Simulation summary

When Cs2KAgAl4O8 [P-1] (temperature: 300) is calculated with Boltzmann equation in PET-MAD, on a structure that the potential relaxed and DFT didn't, the fractional contribution of the wave-like channel to κ<sub>ph</sub> at T = 300 K from the BTE using a machine-learning potential (MLP) is 33.86 %, the four-phonon scattering fraction for heat-carrying phonons at 300 K (BTE, MLIP) is 12.3 %, the mean free path above which phonons carry half of the heat at 300 K (Boltzmann transport, machine-learned potential) is 2.7 nm, the κ<sub>lat</sub> (a axis, 300 K, MLIP-BTE) is 1.67 W/mK, the lattice contribution to the thermal conductivity along b at 300 K (Boltzmann transport, ML interatomic potential) is 0.49 W/mK and the c-axis lattice thermal conductivity at 300 K from the Boltzmann transport equation with a machine-learned potential is 1.53 W/mK.
When the (110) surface of AlN [F-43m] is calculated with r2SCAN+rVV10, the ionisation energy is 5.85 eV. As measured, AlN (P63mc) has an ionisation energy of 9.5 eV (air-exposed epitaxial film, unchanged after sputter and anneal, synchrotron ARUPS).
When the iron gallium nitride FeGa<sub>2</sub>N<sub>3</sub> [I-4m2] is calculated with r2SCAN with the gap of HSE06, with independent particles, the extinction coefficient k of the film at 193 nm is 1.25 and the film refractive index at 193 nm is 2.07.
When PdSeS [P2<sub>1</sub>2<sub>1</sub>2<sub>1</sub>] (carriers: electrons) is calculated with HSE06, the smallest HSE06 direct gap between the first and second conduction bands near the band edge (up to 5 eV) is 0.04 eV and the limited density-of-states mass m<sub>d</sub> for electrons with the HSE06 hybrid functional is 1.09 m_0.
When the chromium zirconium vanadium oxide CrZrV<sub>2</sub>O<sub>6</sub> [R3] (temperature: 300) is calculated with r2SCAN (remark: without scattering by spins), the phonon thermal conductivity κ<sub>ph</sub> in the direction where it is highest, from the Boltzmann equation with r2SCAN at 300 K is 15.95 W/mK, the κ<sub>L</sub> (avg., isotopically pure, 300 K, r2SCAN-BTE) is 15.87 W/mK, the BTE-calculated LTC along the a axis at 300 K using r2SCAN is 15.56 W/mK, the component of the lattice thermal conductivity tensor along b at 300 K (DFT-r2SCAN, BTE) is 15.56 W/mK and the lattice thermal conductivity along the c axis at 300 K (BTE, r2SCAN) is 15.95 W/mK.
We ran r2SCAN on Na<sub>2</sub>CN<sub>2</sub> [C2/m] and found that its high-frequency dielectric constant is 2.64, its minimum optical vibrational frequency is 135 1/cm, its maximum phonon frequency ω<sub>max</sub> at Γ (with NAC) is 2159 1/cm and its 1/ε<sub>∞</sub> − 1/ε_0 is 0.213.
When TiLaSbO<sub>6</sub> [P312] is calculated with r2SCAN, the BTE-calculated LTC along the a axis at 300 K using r2SCAN is 5.30 W/mK, the component of the lattice thermal conductivity tensor along b at 300 K (DFT-r2SCAN, BTE) is 5.30 W/mK, the lattice thermal conductivity along the c axis at 300 K (BTE, r2SCAN) is 4.29 W/mK, the Λ at κ<sub>cum</sub>/κ<sub>L</sub> = 0.5 (r2SCAN phonon BTE, 300 K) is 15.6 nm, the κ<sub>L</sub> (avg., isotopically pure, 300 K, r2SCAN-BTE) is 4.98 W/mK and the four-phonon contribution to the total scattering rate of heat-carrying phonons at 300 K (BTE, r2SCAN) is 4.4 %.
We ran r2SCAN's bands fitted to HSE06's (with spin-orbit coupling) on the cesium thallium chloride CsTlCl<sub>2</sub> [Fm-3m] (temperature: 600, bands: hse06, doping: 21) and found that its bandgap of the input band structure (HSE06 with spin-orbit coupling, negative if the bands overlap) is 4.58 eV.
We ran r2SCAN on the scandium silicide Sc<sub>3</sub>Si<sub>5</sub> [P-62m] and found that its enthalpy of formation is -0.63 eV/atom. As measured, Sc3Si5 (AlB2 type, P6/mmm) has a formation enthalpy of -569 kJ/mol (298 K).
When Li<sub>6</sub>C<sub>3</sub>Cl<sub>2</sub> [Pbca] is calculated with r2SCAN, the BTE-calculated LTC along the a axis at 300 K using r2SCAN is 1.83 W/mK, the component of the lattice thermal conductivity tensor along b at 300 K (DFT-r2SCAN, BTE) is 1.84 W/mK, the lattice thermal conductivity along the c axis at 300 K (BTE, r2SCAN) is 1.86 W/mK, the Λ at κ<sub>cum</sub>/κ<sub>L</sub> = 0.5 (r2SCAN phonon BTE, 300 K) is 12.4 nm, the κ<sub>L</sub> (avg., isotopically pure, 300 K, r2SCAN-BTE) is 1.87 W/mK and the four-phonon contribution to the total scattering rate of heat-carrying phonons at 300 K (BTE, r2SCAN) is 11.5 %.
We ran r2SCAN on GaAg<sub>2</sub>BSe<sub>4</sub> [I-4] and found that its enthalpy of formation is -0.33 eV/atom.
When Ti<sub>2</sub>Ta<sub>3</sub> intermetallic [R-3m] is calculated with r2SCAN+rVV10, the hyperbolic bandwidth is 0.00 eV, the C* is 10, the CIE 1976 lightness (L*) is 71, the CIE a* is 10, the b* component in CIE L*a*b* color space is 0.0 and the minimum plasma energy over polarizations is 3.95 eV.
We ran r2SCAN+rVV10 on the calcium nickel cobalt oxide CaNiCo<sub>2</sub>O<sub>6</sub> [R-3] and found that its enthalpy of formation is -1.73 eV/atom.
We ran ensemble Monte Carlo (on r2SCAN's valleys corrected by HSE06) on Mg3HgS4 [P-4m2] (bands: hse06, direction: fastest, kelvin: 300, field: 100, length: 50) and found that its mean electron velocity over the first 50 nm of travel (E = 100 kV/cm) is 1.23 10⁷ cm/s and its μ<sub>e</sub> along the field (Monte Carlo) is 190 cm2/V·s.
When GdNb3O6 [P6322] is calculated with r2SCAN (remark: the magnetic order is undecided), the total magnetic moment per atom is 0.70 μB/atom.
We ran Boltzmann equation in r2SCAN+rVV10 on Pt<sub>7</sub>I<sub>8</sub>Br<sub>6</sub> [Cmce] (temperature: 300) (remark: without scattering by electrons) and found that its avg. lattice thermal conductivity (LTC) at 300 K with the r2SCAN meta-GGA is 0.46 W/mK, its lowest directional κ<sub>L</sub> at 300 K (r2SCAN, phonon BTE) is 0.32 W/mK and its ratio of largest to smallest principal lattice thermal conductivity at 300 K from the phonon Boltzmann equation at the r²SCAN level is 1.88.